| formula | case | functional | remark | binding energy of occupied level 2 counted down from the HOMO, degenerate levels counted once [eV] | binding energy of occupied level 3 counted down from the HOMO, degenerate levels counted once [eV] | binding energy of occupied level 4 counted down from the HOMO, degenerate levels counted once [eV] | binding energy of occupied level 5 counted down from the HOMO, degenerate levels counted once [eV] | binding energy of occupied level 6 counted down from the HOMO, degenerate levels counted once [eV] | binding energy of occupied level 7 counted down from the HOMO, degenerate levels counted once [eV] |
|---|---|---|---|---|---|---|---|---|---|
| gaseous InClI2 | name: chlorodiiodoindium | G0W0@ωB97X-D3(BJ)//ωB97X-D3(BJ) | not checked against measurements | 10.4 | 10.6 | 11.0 | 12.0 | 12.2 | 14.6 |
| gaseous [ZnBr2]2 | name: zinc dibromide dimer | G0W0@ωB97X-D3(BJ)//ωB97X-D3(BJ) | not checked against measurements | 10.7 | 11.4 | 11.8 | 11.8 | 12.1 | 12.3 |
| gaseous In(O)Me | name: methyloxoindium | G0W0@ωB97X-D3(BJ)//ωB97X-D3(BJ) | not checked against measurements | 10.1 | 13.1 | 15.2 | 22.5 | 23.7 | 25.1 |
| gaseous AlMe2(OtBu) | name: (tert-butoxo)dimethylaluminium | G0W0@ωB97X-D3(BJ)//ωB97X-D3(BJ) | not checked against measurements | 10.2 | 10.6 | 12.0 | 12.5 | 13.1 | 13.7 |